Calculated properties

PBEsol + a Boltzmann size-effect model gives tetragonal diplatinum silicide (monocrystalline, zero surface specularity, mean over crystallographic orientations) (remark: not checked against measurements; its bulk resistivity comes from a calculation that missed its lab check) a resistivity at 295 K for a film thickness of 5 nm of 16.7 micro-ohm cm, a resistivity at 295 K for a film thickness of 10 nm of 11.1 micro-ohm cm, a resistivity at 295 K for a film thickness of 20 nm of 7.86 micro-ohm cm and a resistivity at 295 K for a film thickness of 50 nm of 5.71 micro-ohm cm.
GGA-PBEsol gives an ordered alloy with Ge on 1 of 8 Si sites in Si (Fd-3m) (neutral Si7Ge cell of symmetry P-43m, in shear on (111) along [11-2], other stresses relaxed) a τ_true at shear strain γ = 21% of 6.15 GPa, a τ_true at shear strain γ = 24.5% of 6.38 GPa, a τ_true at shear strain γ = 28% of 6.45 GPa, a τ_true at shear strain γ = 31.5% of 6.33 GPa and a τ_true at shear strain γ = 35% of 6.15 GPa.